- zinc-blende indium(III) phosphide [F$\bar{4}$3m, no. 216], bismuth-for-indium substitution, charge 0, atom: P with 3 In at 2.54 to 2.55 Å and 1 Bi at 2.75 Å, 2.7 Å from the defect: r2SCAN P Bader charge q (ground state) -0.84 e, change in P Bader charge relative to the perfect crystal -0.02 e
- P on Ta's site in amorphous Cu50Ta50, mean over sites: r2SCAN (remark: a learned potential made the glass) atoms-in-molecules (AIM) charge on P -1.29 e, V$_{Bader}$(P) 17.5 Å^3, μ(P) 0 Bohr magnetons, d$_{min}$(P–X), X = any neighbouring atom 2.40 Å